{"compound": "CH2CCHCCH2* → CH2CCHCCH* + H* on Mo(111)", "method": "RPBE//rev-vdW-DF2", "activation barrier from the adsorbed reactant [eV]": 0.54}
{"compound": "the reaction Ru(cymene)(chd)* → Ru(cyclo[C(C(CH3)2)CHCHC(CH3)CHCH])(chd)* + H* on Ru(0001) precovered with 5.7 NH per nm²", "system": "1.59 nm² cell, chd: 1,3-cyclohexadiene, cymene: p-cymene", "method": "rev-vdW-DF2", "remark": "this method missed its lab check on clean surfaces' barriers; the barrier may be too high, as the path starts above the reactants' lowest state", "activation barrier from the adsorbed reactant [eV]": 0.76}
{"compound": "reaction Rh(hfac)(CO)2* → Rh(hfac)(CO)* + CO* on Rh(211)", "system": "hfac: hexafluoroacetylacetonate", "method": "rev-vdW-DF2", "remark": "this method missed its lab check", "activation barrier from the adsorbed reactant [eV]": 0.12, "energy of the transition state relative to the gas-phase reactant [eV]": -3.77}
{"compound": "the reaction CH3CH2CH3* → CH3CHCH3* + H* on Si/Ti-terminated C54-TiSi2(131) (axes a < b < c)", "method": "rev-vdW-DF2", "remark": "this method missed its lab check", "activation barrier from the adsorbed reactant [eV]": 0.89, "energy of the transition state relative to the gas-phase reactant [eV]": 0.20}
{"compound": "SiBrCl2(ads) → SiBrCl(ads) + Cl(ads) on Si-terminated tetragonal MoSi2(112)", "method": "rev-vdW-DF2", "remark": "this method missed its lab check; the saddle is mainly another motion than the bond's breaking", "activation barrier from the adsorbed reactant [eV]": 0.16}
{"compound": "the reaction cyclo[C(CH3)N(CH3)SiHN(CH3)]* → SiHN(C(CH3)(NCH3))(CH3)* on Ir(111)", "method": "RPBE//rev-vdW-DF2", "activation barrier from the adsorbed reactant [eV]": 0.81}
{"compound": "splitting of chemisorbed SiHCH2CHCH2 into adsorbed SiCH2CHCH2 and a hydrogen adatom on Si-terminated CoSi2(111)", "method": "rev-vdW-DF2", "remark": "this method missed its lab check", "activation barrier from the adsorbed reactant [eV]": 0.91}
{"compound": "the reaction CH3NHCH* → CH3NHC* + H* on Ni(111)", "method": "rev-vdW-DF2", "remark": "this method missed its lab check", "activation barrier from the adsorbed reactant [eV]": 0.16}